Computed values

CdMgPtSb (#216); N12-SX; calculated band gap 0.0 eV